DFT results

Calculations on IrRhSrAs2 in I-4m2, no. 119 with DFT (r2SCAN) yield an electrons per atom (filled shells, Rh 4d) of 8.2, a band centre from the Fermi level (filled shells, Rh 4d) of -3.40 eV, an electrons per atom (filled shells, Ir 5d) of 7.9, a band centre from the Fermi level (filled shells, Ir 5d) of -3.66 eV, an electrons per atom (filled shells, As 4s) of 1.7 and a band centre from the Fermi level (filled shells, As 4s) of -12.20 eV.